Calculated properties

When Au substituting for Ti in tetragonal strontium titanate (charge +1, atom: Au with 6 O at 1.98 Å, part of the defect) is calculated with r2SCAN ΔSCF (remark: such values missed their lab check, which had only other elements; the frozen core may make Au's shifts too large), the Au 4f BE shift referenced to the gold-on-titanium defect with charge -3 is 4.29 eV, the initial-state Au 4f binding-energy shift with respect to the Au_Ti defect with charge -3 is 5.37 eV and the final-state contribution to the Au 4f core-level shift relative to Au on the Ti site in charge state -3 is -1.08 eV.